Q: What does PBEsol on HSE06 geometries give for carbon incorporated on the aluminum sublattice (C_Al) in sapphire (aluminium oxide) (charge +2, spin 1/2, about C1 symmetry, nucleus: Al with 6 O at 1.83 to 1.97 Å, 1.86 Å from the atom with the most spin) (remark: the isotropic part lacks core polarization)?
A: The isotropic ²⁷Al hyperfine coupling a is -19.4 MHz and the axial ²⁷Al hyperfine coupling b (A∥ = a + 2b) is 0.75 MHz.

Q: What does r2SCAN on HSE06 geometries give for interstitial O in wurtzite AlN (space group P63mc) (charge -1, spin 1/2, about Cs symmetry, nucleus: Al with 4 N at 1.77 to 1.91 Å, 1.77 Å from the atom with the most spin) (remark: this charge is never the stable one; the isotropic part lacks core polarization)?
A: The isotropic ²⁷Al hyperfine coupling a is -28.2 MHz and the axial ²⁷Al hyperfine coupling b (A∥ = a + 2b) is 1.86 MHz.